Calculated properties

silicon (100) surface (2×1) whose dimers each carry one hydrogen atom and one NH2 group, with all the groups on the same side of the row, Cl atom (bonded to Hf; one of 4 alike) of intact adsorbed HfCl4, adsorbed at an areal density of 0.85/nm² by HSE06 ΔSCF on r2SCAN+rVV10 geometries (remark: not checked against measurements) → Cl 2p3/2 binding energy shift relative to Cl bonded to Hf in gas-phase HfCl4 -3.44 eV
gas-phase oxygen atom transfer reaction Ni(PF3)3 + N2O → NiO(PF3)3 + N2 by ωB97X-D3(BJ) (ωB97X-V for some structures) (remark: a species has a lower, rearranged form; a species is a high-lying triplet, not what would really form) → reaction entropy change ΔS at 298 K and a pressure of 1 bar 21.4 J/(mol K), zero-point energy correction to the reaction enthalpy -9.7 kJ mol⁻¹
gas-phase ion-pair formation e⁻ + RuCpEt(CO) → RuEt(CO)⁺ (rearranged) + Cp⁻ + e⁻ by ωB97M-V//ωB97X-D3(BJ) (remark: not checked against measurements; a ground state's spin is unsure) → thermochemical threshold at 0 K 9.26 eV
gas-phase electron-impact dissociative ionization Fe(CO)3(PH3) + e⁻ → PH3⁺ + Fe(CO)3 + 2e⁻ by B2GP-PLYP-D3(BJ)//ωB97X-D3(BJ) (remark: not checked against measurements; a ground state's spin is unsure; spin-contaminated) → thermochemical threshold at 0 K 10.77 eV
the reaction Ru(C6H6)(chd)* → Ru(cyclo[CCHCHCHCHCH])(chd)* + H* on Ru(0001) precovered with 2.5 CN per nm², 1.59 nm² cell, chd: 1,3-cyclohexadiene by harmonic transition-state theory on optB88-vdW//rev-vdW-DF2 (remark: the same calculation in rev-vdW-DF2 missed its lab check on clean surfaces' barriers; any barrier to entering the layer is left out) → log10 of the probability of reaction per impinging gas molecule at 300 °C, provided the layer does not block it 0.0
protonolysis reaction SiCl4(g) + H2O(g) → SiCl3OH(g) + HCl(g) by PW6B95-D3(BJ)//ωB97X-D3(BJ) → molar reaction enthalpy ΔrH at T = 298 K -19.4 kJ mol⁻¹
clean Cu(111) surface, (cyclopentadienyl)tris(dimethylamido)hafnium adsorbed on a full inhibitor layer of pyrrole (bound by pyrrole → C4H4N* + ½ H2; 4.0 per nm²), in-plane cell area 1.48 nm², pressure of the gas 10 Pa by transition-state theory on optB88-vdW//r2SCAN+rVV10 (remark: not checked against measurements; with estimated vibrations) → lg θeq for molecular adsorption at 250 °C, with no reactions considered -5.2
gaseous c-C4H6F2, name: 1,1-difluorocyclobutane by ωB97M-V//ωB97X-D3(BJ) → contribution of carbon 2p atomic orbitals to the molecular orbital that loses an electron on vertical ionization 59 %, contribution of fluorine 2p atomic orbitals to the molecular orbital that loses an electron on vertical ionization 26 %, contribution of hydrogen 1s atomic orbitals to the molecular orbital that loses an electron on vertical ionization 10 %, RMS radius of the orbital vacated by vertical ionization 1.6 Å
amorphous mixed oxide of indium, gallium and zinc in the atomic proportions 1:1:4, H atom (neighbours Ga at 1.73 Å (which has 3 O), Zn at 1.73 Å (3 O), Zn at 1.96 Å (3 O); nearest O at 2.75 and 2.84 Å) at an O vacancy holding two H (charge 0; as two H on metals; the missing O was bonded to 1 Ga and 2 Zn; nearest metals Zn at 1.8 Å, Zn at 1.9 Å, Ga at 2.4 Å, Zn at 3.3 Å and Ga at 3.3 Å) by r²SCAN (remark: such values missed their lab check, which had only other elements; a learned potential made the glass) → ²H C_Q -0.044 MHz, quadrupolar asymmetry parameter ηQ 0.59
amorphous SiO2 surface bearing 1.4 free OH groups per square nanometer, etch step (*O)3Si(OH) + HF(g) → (*O)2SiF(OH) + *OH (HF breaking the Si-O back bond), at the Si atom initially coordinated to four O atoms at 1.62, 1.64, 1.64 and 1.66 Å, breaking the 1.64 Å bond, 1.45 nm² supercell by r2SCAN+rVV10 (remark: not checked against measurements; a lower adsorbed state, with the proton already passed, may exist; one patch of a glass that a learned potential made; one site of one small amorphous model; the surface is metastable, as it has a lower form) → initial-state adsorption energy Ead (negative for binding) -0.65 eV
a-InGaZnO4 (cooling rate 270 K/ps), In atom (bonded to 5 O; 2.63 Å from the defect) at an O vacancy (charge +2; the missing O was bonded to 2 In and 1 Ga; nearest metals Ga at 1.9 Å, In at 2.4 Å, In at 2.6 Å, Ga at 3.5 Å and Ga at 3.5 Å) by LAK on r2SCAN geometries (remark: such values missed their lab check, which had only other elements; a learned potential made the glass) → indium-115 quadrupolar coupling C_Q 183 MHz
the gas-phase dissociation WCp(CO) → WCp + CO by ωB97M-V//ωB97X-D3(BJ) (remark: not checked against measurements; a ground state's spin is unsure; a structure keeps a stray imaginary mode) → bond dissociation energy at 0 K 2.31 eV